1. CaCu4P2 (R-3m), O substituting for P, 1 in 8: HSEsol density of states within about 0.4 eV of the Fermi energy 0.146 states/eV per atom
2. AuNiBi2 (P-3m1), neutral Bi vacancy, 36-atom cell: HSE06 (remark: doubtful) density of states within about 0.4 eV of the Fermi energy 0.374 states/eV per atom
3. tetragonal Ni2PdSi3 (P4mm), Sn_Si (site 1 of 6), 1 of 24 replaced: HSE06 density of states within about 0.4 eV of the Fermi energy 0.236 states/eV per atom
4. orthorhombic Zn4La2MgSi3 (C222), Al_Zn (site 1 of 3), 1 of 12 replaced: HSE06 density of states within about 0.4 eV of the Fermi energy 0.278 states/eV per atom
5. tetragonal CoLaGeN (P4/nmm), Va_Co^{×}, 32-atom host supercell: PBEsol density of states within about 0.4 eV of the Fermi energy 0.532 states/eV per atom
6. Mg5Si3 (Fmmm), As substituting for Si (5-fold site), 1 in 12: r2SCAN density of states within about 0.4 eV of the Fermi energy 0.280 states/eV per atom
7. cubic W3Ti (Fm-3m): r2SCAN density of states within about 0.4 eV of the Fermi energy 0.802 states/eV per atom
8. Zn2Mo3O8 (P63mc): PBEsol (remark: doubtful: this method may have relaxed the cell to another structure than the given one) density of states within about 0.4 eV of the Fermi energy 0.108 states/eV per atom
9. trigonal Sc3Si5 (P31m), Ge_Si (6-fold site), 1 of 15 replaced: r²SCAN-L density of states within about 0.4 eV of the Fermi energy 0.390 states/eV per atom
10. ε-titanium(II) oxide: vdW-DF2 density of states within about 0.4 eV of the Fermi energy 0.230 states/eV per atom
11. orthorhombic Si3C4 (Imm2): BEEF-vdW density of states within about 0.4 eV of the Fermi energy 0.108 states/eV per atom
12. cubic AuFe4Ti (F-43m), Va_Au^{×}, 24-atom host supercell: PBEsol (remark: doubtful) density of states within about 0.4 eV of the Fermi energy 1.051 states/eV per atom, spin polarization around the Fermi energy -18.34 %, total spin magnetic moment of the cell 25.61 Bohr magnetons, highest spin moment of any atom 1.887 Bohr magnetons
13. tetragonal ZnFeLa2C (P4/mmm): PBEsol density of states within about 0.4 eV of the Fermi energy 0.720 states/eV per atom
14. Sn2GeSi11 (P1), Ga substituting for Sn (next to 2 Si and 2 Sn), 1 in 4: GAM density of states within about 0.4 eV of the Fermi energy 0.037 states/eV per atom
15. hexagonal NiTb2As2 (P63/mmc): r2SCAN density of states within about 0.4 eV of the Fermi energy 0.512 states/eV per atom, spin polarization around the Fermi energy -43.84 %, highest spin moment of any atom 5.981 Bohr magnetons
16. cubic Ir7Mn4Ge6 (Im-3m), Ag_Ir (6-fold site), 1 of 14 replaced: rev-vdW-DF2 (remark: not the ground state) density of states within about 0.4 eV of the Fermi energy 0.604 states/eV per atom, spin polarization around the Fermi energy 11.49 %, total spin magnetic moment of the cell 33.17 Bohr magnetons, highest spin moment of any atom 3.738 Bohr magnetons
17. tetragonal W3S2 (I4/mmm): HSE06 density of states within about 0.4 eV of the Fermi energy 0.590 states/eV per atom
18. tetragonal Ni2Fe2Mn (P4/mmm): MS0 density of states within about 0.4 eV of the Fermi energy 0.680 states/eV per atom, spin polarization around the Fermi energy -50.30 %, highest spin moment of any atom 3.634 Bohr magnetons
19. rhombohedral Al2V5C3 (R-3m), C_i^{×}, 40-atom host supercell: PBEsol density of states within about 0.4 eV of the Fermi energy 0.530 states/eV per atom
20. Ti3InS6 (P-3m1), O substituting for S (site 1 of 3), 1 in 24: rVV10 density of states within about 0.4 eV of the Fermi energy 0.429 states/eV per atom
21. orthorhombic Al4NiRh2Ru (Amm2), Ni_Rh^{×} (site 1 of 2), 32-atom host supercell: TM density of states within about 0.4 eV of the Fermi energy 0.354 states/eV per atom
22. tetragonal ZnCuPt2 (P4/mmm): HISS density of states within about 0.4 eV of the Fermi energy 0.260 states/eV per atom
23. orthorhombic Ti2Si3 (Fmmm): MS-B86bl density of states within about 0.4 eV of the Fermi energy 0.337 states/eV per atom
24. TiGa6 (P63/mmc): HSE06 density of states within about 0.4 eV of the Fermi energy 0.302 states/eV per atom